Calculated properties

According to r²SCAN with HSE06 band edges, Mo on V's site in Ca2BiVO6 [Cmc21] has a transition level above valence band (0/-1) of 3.62 eV and a transition level below conduction band (0/-1) of 0.58 eV.